Calculations on the (110) surface of Ta8Cr (space group I4/mmm) (6.9 Å film) with r²SCAN+rVV10 yield a surface energy of 2.87 J/m².

With PBEsol, we obtain for Cd2PbSeTe2 (010) (space group #8) (6.8-Å-thick slab) a surface energy of 0.25 J/m².

Calculations on Ni7Zr2 (001) (space group #12) (11.9-Å-thick slab) with PBEsol yield a surface energy of 2.45 J/m².

With PET-MAD-S 1.6 (machine-learned potential), we obtain for Ga4InPAs4 (010) (space group #44) (4.0-Å-thick slab) a surface energy of 0.54 J/m².

With MEAM (force field), we obtain for Cu3Ag5 (100) (space group #12) (4.5-Å-thick slab) a surface energy of 1.01 J/m².

Calculations on SrBaSi (100) (space group #62) (12.6-Å-thick slab) with PBEsol yield a surface energy of 0.55 J/m².

Calculations on CuCa3N2O (110) (space group #123) (12.3-Å-thick slab) with MACE-MPA-0 (machine-learned potential) yield a surface energy of 0.61 J/m².

With HSE06, we obtain for BeSrSbH (11-20) (space group #156) (4.2-Å-thick slab) a surface energy of 0.71 J/m².

Calculations on Cu3Au-type Pd3Mn (111) (4.4-Å-thick slab) with PBEsol yield a surface energy of 1.70 J/m².

Calculations on Ni5Co (100) (space group #65) (10.4-Å-thick slab) with HSEsol (remark: doubtful: it includes the strain energy of another functional's geometry) yield a surface energy of 2.35 J/m².

With PET-OMAD-S (machine-learned potential), we obtain for the (001) surface of Nb8Ir (space group Fmmm) (13.7 Å film) a surface energy of 2.40 J/m².

Calculations on the (110) surface of Ti2Al3 (space group P4/m) (8.9 Å film) with PET-OMat-S (machine-learned potential) yield a surface energy of 2.11 J/m².